Calculated properties

a collision-limit estimate on ωB97M(2)//PBE0-D3(BJ) run on the gas-phase reaction TaMe3 → TaMe2 + Me (remark: not checked against measurements; a ground state's spin is unsure) finished: log10 of an upper bound on the high-pressure rate constant in s⁻¹ (200 °C) = -17.3, log10 of an upper bound on the high-pressure rate constant in s⁻¹ (300 °C) = -11.3, log10 of an upper bound on the high-pressure rate constant in s⁻¹ (400 °C) = -7.0
a collision-limit estimate on PBE0-D3(BJ) run on gas-phase reaction RhCp(CO)2 → RhCp(CO) + CO (remark: not checked against measurements; a ground state's spin is unsure) finished: log10 of an upper bound on the high-pressure rate constant in s⁻¹ (200 °C) = -8.3, log10 of an upper bound on the high-pressure rate constant in s⁻¹ (300 °C) = -3.7, log10 of an upper bound on the high-pressure rate constant in s⁻¹ (400 °C) = -0.5
a collision-limit estimate on r2SCAN-D4//PBE0-D3(BJ) run on the gas-phase reaction RuCp(allyl)(CO) → Ru(allyl)(CO) + Cp (remark: not checked against measurements) finished: log10 of an upper bound on the high-pressure rate constant in s⁻¹ (200 °C) = -23.7, log10 of an upper bound on the high-pressure rate constant in s⁻¹ (300 °C) = -15.9, log10 of an upper bound on the high-pressure rate constant in s⁻¹ (400 °C) = -10.4
a collision-limit estimate on r2SCAN-D4//PBE0-D3(BJ) run on gas-phase reaction InCl2(hmds) → InCl2 + hmds, hmds: bis(trimethylsilyl)amido (remark: not checked against measurements) finished: log10 of an upper bound on the high-pressure rate constant in s⁻¹ (200 °C) = -12.0, log10 of an upper bound on the high-pressure rate constant in s⁻¹ (300 °C) = -6.3, log10 of an upper bound on the high-pressure rate constant in s⁻¹ (400 °C) = -2.3